compound & case & method & remark & net Co growth per cycle at 300 °C [atoms/nm²] & net Si growth per cycle at 300 °C [atoms/nm²] \\
\hline
thermal ALD of CoSi2 on Si-terminated CoSi2(111) using Co2(CO)8, Si2Cl6 and H2 in sequence & doses: 10 Pa for 2 s then 100 Pa for 10 s then 100 Pa for 10 s, with 5 s purges & a mean-field microkinetic model on RPBE//rev-vdW-DF2 (worse than guessing on published processes) & this model missed its lab check; growth from the precursor alone may be false; the model has no sink for the precursor's carbon, so any that stays limits growth; self-limited growth, off the film's composition; not yet steady & 0.50 & 0.00 \\
CoSi growth by thermal ALD on mixed Co/Si-terminated CoSi(100) with the pulse sequence Co(C5H5)(CO)2–SiHCl3–H2 & doses: 10 Pa for 2 s then 100 Pa for 10 s then 100 Pa for 10 s, with 5 s purges & a mean-field microkinetic model on optB88-vdW//rev-vdW-DF2 (worse than guessing on published processes) & this model missed its lab check; growth from the precursor alone may be false; the model has no sink for the precursor's carbon, so any that stays limits growth; some by-products' volatility is assumed; self-limited growth, off the film's composition, with solid C favoured & 0.92 & 0.25 \\